Calculated properties

LDA run on MgCuO2 (Cm) finished: net magnetization = 0.25 μB/atom
PBE run on L10 NiPd, ordered P4/mmm structure with 67% unlike-atom pairs finished: net magnetization = 0.52 μB/atom
r2SCAN run on Li4MnVO6 (C2/c) finished: net magnetization = 0.33 μB/atom
PBE+U run on BaCuCoF7 (C2, No. 5) finished: net magnetization = 0.00 μB/atom